Simulation summary

1. structurally rearranged, initially clean (001) face of monoclinic ZrO$_{2}$ that has adsorbed 0.9 HBr molecules per square nanometer, periodic surface cell, 1.07 nm² in area: r2SCAN+rVV10 vacuum potential energy step change from the unmodified surface, relative to the deep-slab potential -0.23 eV
2. pre-reactive complex in the gas-phase reaction of SnCl$_{4}$ with (CH$_{3}$)$_{3}$CNH$_{2}$ forming Sn((CH$_{3}$)$_{3}$CNH)Cl$_{3}$ and HCl, singlet state: ωB97M-V//ωB97X-D3(BJ) (remark: not checked against measurements) 298 K enthalpy referenced to the isolated reactants -65.9 kJ mol⁻¹
3. indium zinc oxide (amorphous, 2 In per 1 Zn), In atom (bonded to 6 O at 2.12 to 2.40 Å), defect-free quenched configuration #4: LAK on r2SCAN geometries (remark: such values missed their lab check, which had only other elements; a learned potential made the glass) quadrupole coupling constant C_Q of ¹¹⁵In -224 MHz
4. indium zinc oxide (amorphous, 1 In per 2 Zn), O atom (bonded to 2 In and 2 Zn; 3.48 Å from the defect) at interstitial H (charge +1; as a hydroxyl; nearest metals Zn at 2.3 Å, Zn at 2.4 Å, Zn at 2.5 Å, In at 2.6 Å and Zn at 2.7 Å): HSE06 on r2SCAN geometries (remark: such values missed their lab check; a learned potential made the glass; includes a lasting rearrangement of the glass; the sign means little, as η is near 1) oxygen-17 quadrupolar coupling C_Q 1.48 MHz
5. a CuInP2S6-type monolayer of AgBiP2Se6, uniform polarization reversal at fixed lattice: HSE06 on r2SCAN+rVV10 geometries (remark: not checked against measurements; not at this method's own saddle) polarization switching barrier 5.43 meV per 10-atom cell
6. alpha-Al2O3 in R-3c, Si on Al's site next to Zn on Al's site, charge +1, spin 1/2, about C1 symmetry, nucleus: O with 3 Al at 1.84 to 1.95 Å and 1 Zn at 1.92 Å, 2.7 Å from the atom with the most spin: r2SCAN on HSE06 geometries (remark: in a test radical the isotropic part was over 25% off the all-electron value) isotropic ¹⁷O HFCC -27.9 MHz, ¹⁷O anisotropic HFCC A$_{aniso}$ (A∥ = A$_{iso}$ + 2A_aniso) -25.1 MHz
7. bond scission of adsorbed CH$_{2}$CCHC that gives CH$_{2}$C* and CHC* on the Al-terminated (10-11) surface of Ni$_{2}$Al$_{3}$: harmonic transition-state theory on optB88-vdW//rev-vdW-DF2 (remark: the same calculation in rev-vdW-DF2 missed its lab check on barriers) decadic logarithm of the forward rate coefficient in s⁻¹ at 200 °C -3.8, decadic logarithm of the forward rate coefficient in s⁻¹ at 300 °C -0.8, decadic logarithm of the forward rate coefficient in s⁻¹ at 400 °C 1.3, log10 of the reverse reaction rate per site in s⁻¹ at unit coverages and 300 °C -0.6
8. V_O + H near the interface of a-Hf$_{0.5}$Zr$_{0.5}$O$_{2}$ on a-SiO$_{2}$, in the amorphous Hf$_{0.5}$Zr$_{0.5}$O$_{2}$, 0.3 Å away from interface 1: HISS (remark: one site in one model; a metastable level in HSE06; the same calculation in HSE06 missed its lab check) thermodynamic charge-state transition energy (+1/0) measured from the valence band top of amorphous Hf$_{0.5}$Zr$_{0.5}$O$_{2}$ 5.15 eV
9. cubic platinum in Fm-3m, no. 225, phosphorus diffusing interstitially, P2 atmosphere at 1 bar, treated as a dilute solid solution with no compound precipitation: PBEsol + harmonic transition-state theory on rescaled r2SCAN geometries and vibrations (remark: not checked against measurements; run without spin, though r2SCAN would give the crystal moments; the small cell strains the saddle, raising its energy; beyond the dilute limit, so only a formal value) log₁₀[Φ/(atoms m⁻¹ s⁻¹)] at 100 °C 5.2
10. amorphous indium gallium tin oxide (In:Ga:Sn = 1:1:1 in atomic ratio) with interstitial hydrogen, mean across sites, E$_{F}$ at CBM, reservoir ½H$_{2}$: r2SCAN (remark: a learned potential made the glass; not checked against measurements; some of its traps are shallow in r2SCAN, and may ionise in a larger cell) energy of formation for charge state -1 0.42 eV
11. SiF$_{3}$-NHCH$_{3}$ + HF + H$_{3}$O⁺ (aq), TS3 of Si-N cleavage, SiCN cluster model, 3 further explicit waters, etchant at 1 mol/L, its parts already together, associative path; at this point: Si-N breaks and H transfer: ωB97M-V/SMD//B3LYP-D4 Si-N WBO (bond to leaving group) 0.12, net atomic charge of the silicon centre from intrinsic atomic orbitals 2.05 e, intrinsic atomic orbital (IAO) charge of the departing nitrogen -0.68 e
12. OH-terminated anatase TiO$_{2}$(001) (4.7 terminal OH nm⁻²), N atom (bonded to 2 C and Si, and to Ti of the surface) of intact adsorbed trimethyl(pyrrolidino)silane, adsorption density 0.78 nm⁻²: r2SCAN+rVV10 (remark: the real surface's full reconstruction is left out; at best metastable, as a reacted form is lower) N–C bond length 1.51 Å, N–Si bond length 1.81 Å, N–Ti bond length to the surface 2.42 Å, vertical distance above the highest heavy atom of the adsorbate-free surface 0.9 Å
13. Si-O bond rupture in the Si(C$_{6}$H$_{5}$)(OH)$_{2}$-OSiH$_{3}$ model cluster by acid hydrolysis with H$_{3}$O⁺(aq), representing a low-k film or a silane monolayer, 3 added explicit waters, c(etchant) = 1 mol/L, direct no-adduct path instead of the lowest path located: LC-ωPBE-D3(BJ)/SMD//B3LYP-D4 (remark: this method missed its lab check; probably too high, as the hydronium must stay beside the bond) largest free energy barrier at 25 °C measured from the reactants or any preceding minimum 86.5 kJ mol⁻¹
14. α-cristobalite SiO$_{2}$(101) slab bearing 4.9 single silanols (≡Si-OH) per square nanometer of surface, band of the symmetric N-C stretch of CH3 bonded to N (one mode per cell) at the reacting site after the step O-H* + SiMe2(NMe2)2 → O-SiMe2(NMe2)* + HNMe2, computational cell 1.6 nm² in area: PBEsol (remark: not checked against measurements; the product may have lower forms; rough, from few k-points) total in-plane IR intensity per cell (both components added) 46 km/mol
15. ordered Hf$_{0.5}$Zr$_{0.5}$O$_{2}$ in P2$_{1}$, no. 4, point defect $\mathrm{Sc_{Hf}}$, atomically ordered alloy, growth limit most favourable to defect formation, scandium and hafnium chemical potentials of -8.01 and -9.21 eV, respectively, measured from the elements: r2SCAN with HSE06 band edges + a polaron self-interaction correction (remark: not checked against measurements) formation energy in the 0 charge state with the Fermi level at the valence band maximum 1.57 eV
16. F⁻-induced Si–Si bond scission in the silicon model cluster Si(SiH$_{3}$)(OH)$_{2}$–SiH$_{3}$ in water, associative path, 1 extra explicit water, 1 M etchant: DLPNO-CCSD(T)/CBS//B3LYP-D4 plus ωB97M-V/SMD solvation (remark: this method missed its lab check; with so few waters the separated reactants lie too high, so the etchant seems too reactive) ΔG(separated reactants → product complex) at 25 °C -119.2 kJ mol⁻¹
17. reaction Ir(cod)(Cp)* + O* → Ir(cod)* + cyclo[CH(O)CHCHCHCH]* on Ir(100), cod: 1,5-cyclooctadiene: optB88-vdW//rev-vdW-DF2 (remark: this method puts whole depositions too far uphill) Δ$_{r}$E for separately adsorbed species -3.20 eV
18. reaction Ni(CH2CHCH2)(Cp)* → Ni(CH2CHCH2)* + (Cp)* on Ni/Si-terminated NiSi(111) precovered with 3.5 CH3 per nm², slab area 1.16 × 10⁻¹⁴ cm² per cell: harmonic transition-state theory on rev-vdW-DF2 (remark: this method missed its lab check on clean surfaces' barriers; the layer rearranges into a higher form than its reference, and a lower one may exist; the barrier may be far too high, as the path may not begin at the reactant's lowest pose; may be too fast, as any rise to the separated fragments isn't counted) decadic logarithm of the forward rate coefficient in s⁻¹ at 200 °C 5.8, decadic logarithm of the forward rate coefficient in s⁻¹ at 300 °C 7.0, decadic logarithm of the forward rate coefficient in s⁻¹ at 400 °C 7.8
19. hexagonal vanadium disilicide in P6$_{2}$22, no. 180, nitrogen trapped by the silicon vacancy: PBEsol on rescaled r2SCAN geometries (remark: not checked against measurements) log₁₀ c$_{v}$ for 50% N trapping at 100 °C (c$_{v}$ in vacancies per host atom) -21.9, log₁₀ c$_{v}$ for 50% N trapping at 400 °C (c$_{v}$ in vacancies per host atom) -12.5, log₁₀ c$_{v}$ for 50% N trapping at 800 °C (c$_{v}$ in vacancies per host atom) -8.1
20. wurtzite aluminum nitride, $\mathrm{S_{N}}$-$\mathrm{Ga_{Al}}$ pair, charge 0, spin 1/2, about Cs symmetry, nucleus: Al with 4 N at 1.89 to 1.92 Å, 2.64 Å from the atom with the most spin, mean of 2 alike: DD-PBE0 on HSE06 geometries (remark: the sign means little, as η is near 1) e²qQ/h of ²⁷Al -1.99 MHz
21. N dangling bond (backed by three Ga) with added OH near the interface of Si3N4 on the polar faces of GaN, Si$_{3}$N$_{4}$/GaN interface 2, nitrogen-polar (000-1) orientation of the GaN, 1.0 Å into the GaN: r2SCAN (remark: one site in one model; shallow levels aren't counted; a lower structure may be missing; a nearby site is lower; a lower state of another sort isn't counted; its depth differs with its charge) stable charge state q for E$_{F}$ anywhere in the GaN band gap 0.00 e
22. a-InGaZnO (In:Ga:Zn = 2:3:1), O atom (bonded to 1 In and 2 Ga; 3.91 Å from the defect) at an O vacancy with one H 5.5 Å away (charge +1; as H on metal; the missing O was bonded to 1 In and 2 Ga; the metals nearest to the vacant site are Ga at 1.8 Å, Ga at 2.1 Å, In at 2.3 Å, Ga at 2.8 Å and Ga at 3.3 Å): r2SCAN (remark: such values missed their lab check; a learned potential made the glass) oxygen-17 quadrupolar coupling C_Q 6.05 MHz, η$_{Q}$ 0.83
23. diamond (carbon), $\mathrm{Si_{C}}$-$\mathrm{B_{C}}$ pair, charge 0, spin 1/2, about C3v symmetry, nucleus: Si with 3 C at 1.73 Å and 1 B at 1.83 Å, part of the defect, 1.83 Å from the atom with the most spin: DD-PBE0 on HSE06 geometries (remark: the isotropic part lacks core polarization) isotropic hyperfine constant a(²⁹Si) -136 MHz, ²⁹Si anisotropic HFCC A$_{aniso}$ (A∥ = A$_{iso}$ + 2A_aniso) -47.6 MHz
24. Ni on Si's site near the interface of pseudomorphic Si0.75Ge0.25 on Si(001), depth 2.1 Å in Si$_{0.75}$Ge$_{0.25}$ from interface 1, 4 Si nearest neighbours: HSE06 (remark: one site in one model; this method missed its lab check) isotropic HFCC (61Ni) of the atom with the largest spin population, charge state -1 32.7 MHz